DFT results

Compound & Space group & System & Method & Remark & Result \\
\hline
AlB & R3m & - & HSE06 & - & calculated band gap 0.0 eV \\
Pt₂FeCr & I-4m2 & - & PBEsol+DMFT & - & largest paramagnetic-state d-shell local moment at long times 3.453 μB; largest instantaneous d-shell magnetic moment 3.724 μB \\
Ti₅NbC₆ & P-3m1 & - & HSE06 & - & C33 555.6 GPa; C44 213.6 GPa; Voigt-Reuss-Hill Poisson ratio ν_VRH 0.202; longitudinal sound speed in the polycrystalline material 10.16 km/s; v_t (polycrystal) 6.207 km/s; elastic-constant Debye temperature T_D 942.0 K \\
In₂Ti₆N & P4/mmm & - & LDA & - & volume 15 Å³/atom \\
Cd₃MgS₄ & C2/m & in the MgCd₃Se₄ lattice & r²SCAN & - & lowest zone-centre optic mode frequency (negative when imaginary) -29.78 cm-1 \\
Sn₂Rh & I4/mcm & biaxial ε_∥ = +2%, (110) plane & GGA-PBEsol & without LO-TO splitting & highest Γ-point phonon frequency 215 cm-1 \\
Zn2Ga2S5 & P-3m1 & - & PET-OMAD-S+D3(BJ) (machine-learned potential) & - & lowest zone-centre optic mode frequency (negative when imaginary) 30.91 cm-1 \\
InGaSTe2 & Cc & -1.5% biaxial strain in the (001) plane & r²SCAN & - & maximum first-shell bond length around tellurium 2.848 angstrom; (001) out-of-plane strain 0.490 % \\
CuRuBaGe₂ & I-4m2 & - & GGA-PBEsol & - & in-plane ρ_0 × λ (⊥ c) 14.10 10⁻¹⁶ Ω m²; c-axis resistivity scaling figure of merit (ρ_0λ) 39.91 10⁻¹⁶ Ω m²; Voigt-Reuss-Hill Poisson ratio ν_VRH 0.296; longitudinal sound speed in the polycrystalline material 3.852 km/s; v_t (polycrystal) 2.074 km/s; elastic-constant Debye temperature T_D 251.9 K \\
CuPdHf₂ & P4/mmm & - & LAK & - & electronic DOS in a window of about ±0.2 eV centered on the Fermi energy 0.838 states/eV per atom; mean Fermi velocity ⟨v_F⟩ 3.578 10⁵ m/s \\
Heusler GaFe₂Mn & - & - & HSEsol & not the ground state & electronic DOS in a window of about ±0.2 eV centered on the Fermi energy 0.674 states/eV per atom; spin polarization near E_F -66.89 %; largest on-site spin moment 3.893 μB \\
AgBaOH & P4/nmm & - & HSE06 & - & electronic DOS in a window of about ±0.2 eV centered on the Fermi energy 0.046 states/eV per atom \\